DFT results

Crystal, System, Theory, Remark, Result
gas-phase formation of SiCl3N(CH3)2 and SiH4 from SiHCl3 and SiH3N(CH3)2 via ligand exchange, -, PBE0-D3(BJ)//ωB97X-D3(BJ), not checked against measurements, ΔH_r(T = 298 K) -32.0 kJ/mol
gas-phase reaction Pt(CH3)3Cp → Pt(CH3)2 + cyclo[CH(CH3)CHCHCHCH], -, ωB97M-V//PBE0-D3(BJ), not checked against measurements, ΔH_r(T = 298 K) 144.0 kJ/mol
the gas-phase reaction AlBr → Al + Br, -, PBE0-D3(BJ), not checked against measurements, "ΔH_r(T = 298 K) 432.0 kJ/mol; Δ_rS(298 K, 1 bar) 100 J/(mol K)"
the gas-phase reaction BiH2(NEt2) → BiH3 + EtN=CHMe, -, CCSD(T)//PBE0-D3(BJ), not checked against measurements, 298 K reaction enthalpy 43.4 kJ/mol
gas-phase reaction Mo(N(CH3)2)4 → Mo(N(CH3)2)3(CH3N) + CH3, -, ωB97M(2)//PBE0-D3(BJ), not checked against measurements, ΔH_r(T = 298 K) 178.4 kJ/mol
gas-phase reaction Mo(NMe2)4 + NH3 → Mo(NH2)(NMe2)3 + HNMe2, -, CCSD(T)//PBE0-D3(BJ), not checked against measurements, 298 K reaction enthalpy 25.8 kJ/mol
gas-phase formation of BHBr2 and Al(CH3)2Br from BBr3 and AlH(CH3)2 via ligand exchange, -, ωB97M-V//ωB97X-D3(BJ), not checked against measurements, ΔH_r(T = 298 K) -109.6 kJ/mol; reaction Gibbs energy Δ_rG at 100 °C and 1 bar -113.1 kJ/mol; reaction Gibbs energy Δ_rG at 200 °C and 1 bar -113.9 kJ/mol; reaction Gibbs energy Δ_rG at 300 °C and 1 bar -114.6 kJ/mol; reaction Gibbs energy Δ_rG at 400 °C and 1 bar -115.3 kJ/mol
gas-phase reaction Co(MeCp)(CO)2 + NH3 → Co(NH2)(CO)2 + MeCpH, -, PBE0-D3(BJ), not checked against measurements; a ground state's spin is unsure, 298 K reaction enthalpy 176.3 kJ/mol; entropy change of the reaction at 298 K and 1 bar 72 J/(mol K)
gas-phase reaction GeMe3Et → GeHMe3 + C2H4, -, ωB97M-V//PBE0-D3(BJ), not checked against measurements, 298 K reaction enthalpy 116.2 kJ/mol; reaction Gibbs free energy at 298 K and 1 bar 73 kJ/mol; reaction Gibbs free energy at 500 K and 1 bar 43 kJ/mol; reaction Gibbs free energy at 700 K and 1 bar 14 kJ/mol
gas-phase reaction SiH3(NEt2) + NH3 → SiH3(NH2) + HNEt2, -, CCSD(T)//PBE0-D3(BJ), not checked against measurements, 298 K reaction enthalpy -1.7 kJ/mol
reaction WCl5(g) + SiH4(g) → W(SiH3)Cl4(g) + HCl(g), -, PW6B95-D3(BJ)//ωB97X-D3(BJ), not checked against measurements; strong spin-orbit coupling is left out, ΔH_r(T = 298 K) 71.4 kJ/mol
protolysis reaction NbF5(g) + (CH3)2NNH2(g) → Nb(CH3N(CH3)NH)F4(g) + HF(g), -, r²SCAN-D4//ωB97X-D3(BJ), the same calculation in ωB97M-V missed its lab check on transition metals' reaction enthalpies, ΔH_r(T = 298 K) 18.4 kJ/mol
the gas-phase reaction Hdmap → CH3CHCHN(CH3)CH3 + H2O, Hdmap: 1-dimethylamino-2-propanol, PBE0-D3(BJ), not checked against measurements, "ΔH_r(T = 298 K) 43.0 kJ/mol; Δ_rS(298 K, 1 bar) 167 J/(mol K)"
gas-phase reaction IrI3 → IrI2 + I, -, CCSD(T)//PBE0-D3(BJ), not checked against measurements; the program warned about an electronic state; a ground state's spin is unsure; spin-orbit coupling is treated only roughly, ΔH_r(T = 298 K) 115.6 kJ/mol
the gas-phase reaction SiMe(OMe)3 + HF → SiF(OMe)3 + CH4, -, CCSD(T)//PBE0-D3(BJ), -, 298 K reaction enthalpy -152.7 kJ/mol
gas-phase reaction CH3C(O)OH + Si(OH)(OSiH3)3 → H2O + Si(OSiH3)3(OC(O)(CH3)), second reactant: a molecular model of a lone silanol; surface modeled: silica, PBE0-D3(BJ)//ωB97X-D3(BJ), not checked against measurements, ΔH_r(T = 298 K) 0.4 kJ/mol
gas-phase reaction Cu(acac)2 + NH3 → Cu(NH2)(acac) + Hacac, acac: acetylacetonato, PBE0-D3(BJ), not checked against measurements, 298 K reaction enthalpy 100.2 kJ/mol; entropy change of the reaction at 298 K and 1 bar 53 J/(mol K)
reaction Al(CH3)3(g) + Si2H6(g) → Al(SiH3)(CH3)2(g) + SiH3CH3(g), -, CCSD(T)//ωB97X-D3(BJ), not checked against measurements, ΔH_r(T = 298 K) -0.1 kJ/mol
the gas-phase protolysis Co(CH2CHCH2)(CO)3 + HCOOH → Co(HCOO)(CO)3 + CH3CHCH2, -, PBE0-D3(BJ)//ωB97X-D3(BJ), the same calculation in ωB97M-V missed its lab check on transition metals' reaction enthalpies, ΔH_r(T = 298 K) -17.1 kJ/mol
homogeneous gas-phase protolytic reaction between TiF4 and N2H4 producing Ti(NH2NH)F3 and HF, -, r²SCAN-D4//ωB97X-D3(BJ), the same calculation in ωB97M-V missed its lab check on transition metals' reaction enthalpies, ΔH_r(T = 298 K) 49.8 kJ/mol
"BCl3 + SiCl2 → BCl2SiCl3 (insertion, gas phase)", -, PW6B95-D3(BJ)//ωB97X-D3(BJ), -, ΔH_r(T = 298 K) -139.6 kJ/mol
gas-phase reaction Mo(PF3)6 → Mo(PF3)5 + PF3, -, r²SCAN-D4//PBE0-D3(BJ), the same calculation in ωB97M-V missed its lab check, ΔH_r(T = 298 K) 182.4 kJ/mol
the gas-phase protolysis Mo(CH2CHCH2)Cp(CO)2 + HCl → MoCpCl(CO)2 + CH3CHCH2, -, PW6B95-D3(BJ)//ωB97X-D3(BJ), the same calculation in ωB97M-V missed its lab check on transition metals' reaction enthalpies, ΔH_r(T = 298 K) 17.5 kJ/mol
gas-phase reaction SiHMe(OEt)2 + HF → SiHF(OEt)2 + CH4, -, CCSD(T)//PBE0-D3(BJ), -, 298 K reaction enthalpy -155.2 kJ/mol
gas-phase reaction Co(tmeda)Cl2 → Co(tmeda)Cl + Cl, tmeda: tetramethylethylenediamine, ωB97M(2)//PBE0-D3(BJ), not checked against measurements, ΔH_r(T = 298 K) 391.6 kJ/mol
gas-phase reaction Hf(OtBu)4 → Hf(OH)(OtBu)3 + Me2C=CH2, -, ωB97M(2)//PBE0-D3(BJ), not checked against measurements, 298 K reaction enthalpy 78.2 kJ/mol
gas-phase reaction SiCl3(CH2CH2CH3) + cyclo[OSiH2OSiH2OSiH2OSiH2] → SiCl2(CH2CH2CH3)(OSiH2OSiH2OSiH2OSiH2Cl), second reactant: a molecular model of a siloxane ring of four Si; surface modeled: silica, PW6B95-D3(BJ)//ωB97X-D3(BJ), not checked against measurements, ΔH_r(T = 298 K) -38.5 kJ/mol
gas-phase H2 activation by NiCl2 through oxidative addition to yield NiH2Cl2, -, CCSD(T)//ωB97X-D3(BJ), "the same calculation in ωB97M-V missed its lab check on transition metals' reaction enthalpies; a large T1 diagnostic; a species has a lower, rearranged form; a species is a high-lying quintet, not what would really form", ΔH_r(T = 298 K) 398.9 kJ/mol
the gas-phase reaction BHCl2 → BCl2 + H, -, ωB97M-V//PBE0-D3(BJ), not checked against measurements, ΔH_r(T = 298 K) 443.7 kJ/mol
gas-phase reaction Si(CH3)2(N(CH3)2)2 + cyclo[OSiH2OSiH2] → Si(CH3)2(N(CH3)2)(OSiH2OSiH2N(CH3)2), second reactant: a molecular model of a siloxane ring of two Si; surface modeled: silica, PBE0-D3(BJ)//ωB97X-D3(BJ), not checked against measurements, ΔH_r(T = 298 K) -162.1 kJ/mol
the gas-phase reaction Ni(CH2CHCH2)Cp → Ni(CH2CHCH2) + Cp, -, ωB97M(2)//PBE0-D3(BJ), not checked against measurements; far from the other functionals, ΔH_r(T = 298 K) 485.5 kJ/mol
the gas-phase reaction SiH2(NEt2)2 → SiH3(NEt2) + EtN=CHMe, -, ωB97M-V//PBE0-D3(BJ), not checked against measurements, 298 K reaction enthalpy 144.2 kJ/mol; reaction Gibbs free energy at 298 K and 1 bar 85 kJ/mol; reaction Gibbs free energy at 500 K and 1 bar 43 kJ/mol; reaction Gibbs free energy at 700 K and 1 bar 0.0 kJ/mol